Simulation summary

compound; system; theory; remark; transition level above valence band of In0.5Ga0.5As (0/-1) [eV]; transition level above valence band of In0.5Ga0.5As (0/-2) [eV]; transition level above valence band of In0.5Ga0.5As (-1/-2) [eV]
C on As's site with added H near the interface of Al2O3 on As-terminated In0.5Ga0.5As(001); 3.8 Å into the In₀.₅Ga₀.₅As from its upper (001) interface with Al₂O₃, arsenic-terminated (interface 1); HSE06 hybrid DFT; "one site in one model; one charge is only metastable; this method missed its lab check"; 1.12; 1.00; 0.88